Crystal & Space group & Case & Method & Result \\
\hline
CsCdSbCl₆ & P312, no. 149 & - & PET-OMat-S (machine-learned potential) & lowest optical phonon at the zone centre (negative if imaginary) 30.77 cm⁻¹ \\
Lu₂Si₂Se₇ & C2/m, no. 12 & - & MACE-MPA-0 (machine-learned potential) & lowest optical phonon at the zone centre (negative if imaginary) -95.84 cm⁻¹ \\
RhPdCuAl & F-43m, no. 216 & - & optB88-vdW & lowest optical phonon at the zone centre (negative if imaginary) 164.7 cm⁻¹ \\
Sc2Te2O6ClF & Pm & - & GGA-PBEsol & lowest optical phonon at the zone centre (negative if imaginary) 50.94 cm⁻¹; mean electronic relative permittivity 3.803; long-wavelength refractive index (mean over directions) 1.950 \\
CaC2N2Se2 & C2/c & - & PET-OMat-S (machine-learned potential) & lowest optical phonon at the zone centre (negative if imaginary) -61.07 cm⁻¹ \\
Ge5C3 & Cm & +1% biaxial strain in the (001) plane & GGA-PBEsol & lowest optical phonon at the zone centre (negative if imaginary) 75.99 cm⁻¹ \\
titanium(IV) sulfide & P4₂/mnm, no. 136 & - & GGA-PBEsol & lowest optical phonon at the zone centre (negative if imaginary) 54.28 cm⁻¹ \\
SrAg₂S₂ & I4₁/amd, no. 141 & - & HSE & lowest optical phonon at the zone centre (negative if imaginary) 20.44 cm⁻¹ \\
AuPS₂ & Pm, no. 6 & -1% (100) biaxial strain & PET-MAD-S 1.6+D3(BJ) (machine-learned potential) & lowest optical phonon at the zone centre (negative if imaginary) 95.22 cm⁻¹ \\
MgAl₂Se₄ & I-4, no. 82 & - & GGA-PBEsol & lowest optical phonon at the zone centre (negative if imaginary) 78.81 cm⁻¹; mean electronic relative permittivity 5.703; long-wavelength refractive index (mean over directions) 2.388; birefringence (extraordinary less ordinary index) 0.037 \\
In5Al2As4Sb3 & R3m & - & SevenNet-l3i5 (machine-learned potential) & lowest optical phonon at the zone centre (negative if imaginary) 20.70 cm⁻¹ \\
1T-vanadium(IV) sulfide & - & - & r2SCAN+D3(BJ) & lowest optical phonon at the zone centre (negative if imaginary) 137.4 cm⁻¹ \\
Cs₂HSeI & P2₁/m, no. 11 & - & GGA-PBEsol & lowest optical phonon at the zone centre (negative if imaginary) 19.31 cm⁻¹; mean electronic relative permittivity 3.026; long-wavelength refractive index (mean over directions) 1.740 \\
Zr₂CoNi & P2₁/m, no. 11 & - & GGA-PBEsol & lowest optical phonon at the zone centre (negative if imaginary) 91.93 cm⁻¹ \\
CrIr₃ & Pm-3m, no. 221 & +1.5% (110) biaxial strain & PET-OMat-S (machine-learned potential) & lowest optical phonon at the zone centre (negative if imaginary) 91.94 cm⁻¹ \\
LaPdAs & F-43m, no. 216 & - & PET-OMat-S (machine-learned potential) & lowest optical phonon at the zone centre (negative if imaginary) 95.74 cm⁻¹ \\